Calculated properties

Crystal & Case & Theory & Remark & O 1s binding energy shift without final-state effects, relative to the O average in the defect-free film [eV] & Initial-state chemical shift of the O 1s XPS binding energy from the same atom's defect-free value [eV] \\
\hline
a-InGaZnO$_4$ at a low density of 4.75 g/cm³ & O atom (bonded to 1 In and 2 Zn; 3.52 Å from the defect) at an O vacancy (charge +2; the missing O was bonded to 1 In, 1 Ga and 1 Zn; nearest metals In at 2.4 Å, Zn at 2.5 Å, Ga at 3.0 Å, Ga at 3.4 Å and Zn at 3.8 Å) & DFT (r2SCAN) & not checked against measurements; a learned potential made the glass; includes a lasting rearrangement of the glass; without the cell's charged background, about 0.2 eV higher per unit of positive charge; with the core hole its sign may differ & -0.44 & 0.19 \\